DFT results

LiYMgCl₆ in P3̄1c, No. 163 was studied in r²SCAN, where its principal EFG component Vzz at the Mg site equals 0.008 ×10²¹ V/m², its Mg-site field-gradient asymmetry parameter equals 0.00, its magnitude of the Mg quadrupole coupling constant equals 0.036 MHz, its Mg NQR frequency ν_NQR (highest line) equals 0.011 MHz, its principal EFG component Vzz at the Cl site equals -6.36 ×10²¹ V/m² and its Cl-site field-gradient asymmetry parameter equals 0.35.
HoCuGe in P63mc was studied in r²SCAN, where its CIE L* equals 82, its redness (a*) equals -3, its CIE 1976 b* coordinate equals 11 and its CIELAB chroma C* equals 11.